DFT results

1. rhombohedral In3Al4P4Sb3 (R3m): r2SCAN+SOC DOS within ~0.4 eV of EF 0.093 states/eV per atom
2. tetragonal CoIn4 (I4/mmm): hybrid DFT (HSE06) (remark: doubtful: a missing or small moment may come from starting with too little spin, or none) DOS within ~0.4 eV of EF 0.595 states/eV per atom, highest Gamma-point phonon wavenumber of the calculated cell 199.4 cm^-1
3. Nb2WB6 (R-3m): optB88-vdW DOS within ~0.4 eV of EF 0.400 states/eV per atom
4. orthorhombic ordered Pd2Si0.5Ge0.5 (Imma): DFT-PBEsol DOS within ~0.4 eV of EF 0.198 states/eV per atom, arithmetic mean of the Voigt and Reuss shear moduli 48.68 GPa, modulus of elasticity (Hill average) 134.0 GPa, highest Gamma-point phonon wavenumber of the calculated cell 407.8 cm^-1, mixing enthalpy with respect to P4/nmm Pd2Si and P4/nmm Pd2Ge 4.395 meV/atom, isotropic Poisson ratio (VRH) 0.376
5. monoclinic Zr4Fe4AlGa (C2/m): DFT (r2SCAN) DOS within ~0.4 eV of EF 0.739 states/eV per atom, highest Gamma-point phonon wavenumber of the calculated cell 339.7 cm^-1, mixing enthalpy with respect to Immm Zr2Fe2Al and Immm Zr2Fe2Ga -0.561 meV/atom
6. Cu4Ni2Sn3Sb3 (R32), +3% biaxial strain in the (11-20) plane, other dimensions held: hybrid DFT (HSE06) DOS within ~0.4 eV of EF 0.350 states/eV per atom, E_strain 19.09 meV/atom, average in-plane stress (tensile positive) 5.118 GPa
7. tetragonal ScRhNi2 (P4/mmm): optB86b-vdW DOS within ~0.4 eV of EF 1.097 states/eV per atom, spin polarisation near the Fermi level -15.71 %, maximum site-projected spin moment 0.319 μ_B
8. rhombohedral NbS2 (R-3m): BEEF-vdW DOS within ~0.4 eV of EF 0.536 states/eV per atom
9. rhombohedral Ni6In5Sn (R32): r2SCAN+rVV10 DOS within ~0.4 eV of EF 0.498 states/eV per atom
10. monoclinic La2BiO3 (C2/m): DFT (r2SCAN) DOS within ~0.4 eV of EF 0.298 states/eV per atom, highest Gamma-point phonon wavenumber of the calculated cell 537.2 cm^-1
11. La10CuAu (I4/mmm): hybrid DFT (HSE06) DOS within ~0.4 eV of EF 1.231 states/eV per atom
12. hcp Ca: DFT-PBEsol DOS within ~0.4 eV of EF 1.503 states/eV per atom, arithmetic mean of the Voigt and Reuss shear moduli 9.47 GPa, modulus of elasticity (Hill average) 24.20 GPa, elastic stiffness constant C11 31.11 GPa, elastic stiffness constant C12 14.50 GPa, elastic stiffness constant C13 7.46 GPa; vs expt.: Ca (Fm-3m): shear modulus = 7.9 GPa; Ca (fcc, Fm-3m): Young's modulus = 20 GPa
13. tetragonal Ti3Si3Mo2Ru4 (I4/mmm): r2SCAN+SOC DOS within ~0.4 eV of EF 0.506 states/eV per atom, mixing enthalpy with respect to P4/mmm Ti3MoRu2 and P4/mmm Si3MoRu2 -174.6 meV/atom
14. trigonal Ni2Cu (P-3m1): PBEsol+SOC DOS within ~0.4 eV of EF 1.316 states/eV per atom, maximum site-projected spin moment 0.423 μ_B, largest single-atom μ_orb (magnitude) 0.040 μ_B
15. Sn2GePb9 (P3m1): rMS-RPBEl DOS within ~0.4 eV of EF 0.350 states/eV per atom
16. trigonal Hf4ZrS9Te (P3m1): r2SCAN+SOC DOS within ~0.4 eV of EF 0.172 states/eV per atom
17. orthorhombic Ag2AuCu5 (Cmmm): DFT (LDA) DOS within ~0.4 eV of EF 0.295 states/eV per atom
18. triclinic In2Ga4AsN3Sb2 (P1): optB86b-vdW DOS within ~0.4 eV of EF 0.120 states/eV per atom
19. trigonal WMoRhAl9 (P312): DFT (r2SCAN) DOS within ~0.4 eV of EF 0.326 states/eV per atom
20. tetragonal La6Pb3O2 (I4/mmm): DFT (r2SCAN) DOS within ~0.4 eV of EF 0.507 states/eV per atom
21. orthorhombic La2Ni8SiGe (Immm): HISS DOS within ~0.4 eV of EF 0.371 states/eV per atom
22. tetragonal Mg2Sc2Zn (I4/mmm): optB86b-vdW DOS within ~0.4 eV of EF 0.894 states/eV per atom
23. AlB2-type WB2 (P6/mmm): DFT (r2SCAN) DOS within ~0.4 eV of EF 0.417 states/eV per atom
24. trigonal SrRh2Sb2 (P3_221): HLE17 DOS within ~0.4 eV of EF 0.445 states/eV per atom
25. Cr3MoRu2 (R-3m): revTPSS DOS within ~0.4 eV of EF 0.809 states/eV per atom
26. tetragonal VW2MoSi8 (P4/mmm): DFT (r2SCAN) DOS within ~0.4 eV of EF 0.215 states/eV per atom
27. triclinic Hf2Zr4Ga3N3 (P1): GAM DOS within ~0.4 eV of EF 0.367 states/eV per atom, mixing enthalpy with respect to R3m Hf2GaN and R3m Zr2GaN -0.988 meV/atom
28. orthorhombic CuAl (Pmma), on the lattice of AgAl: DFT-PBEsol DOS within ~0.4 eV of EF 0.292 states/eV per atom, highest Gamma-point phonon wavenumber of the calculated cell 188.3 cm^-1
29. monoclinic CuAgS (C2/m): r2SCAN+D3(BJ) DOS within ~0.4 eV of EF 0.140 states/eV per atom, highest Gamma-point phonon wavenumber of the calculated cell 288.3 cm^-1
30. hexagonal Tm2In (P6_3/mmc): DFT (LDA) DOS within ~0.4 eV of EF 6.618 states/eV per atom, spin polarisation near the Fermi level -86.66 %, maximum site-projected spin moment 1.300 μ_B
31. orthorhombic NbVAl (Imma): DFT-PBEsol DOS within ~0.4 eV of EF 0.879 states/eV per atom, highest Gamma-point phonon wavenumber of the calculated cell 502.9 cm^-1
32. Nb2Mo2VCr3C4 (I4mm): DFT (r2SCAN) DOS within ~0.4 eV of EF 0.611 states/eV per atom, highest Gamma-point phonon wavenumber of the calculated cell 699.6 cm^-1, mixing enthalpy with respect to P4mm NbMoCr2C2 and P4mm NbMoV2C2 -14.69 meV/atom